Calculated properties

α-NaVO3 in C2/c (face: (1 0 1)) was studied in r²SCAN, where its share of the equilibrium shape on {101} equals 13 %. Nb3Se4 in P6_3/m (face: (1 0 1)) was studied in r²SCAN, where its share of the equilibrium shape on {101} equals 2 %.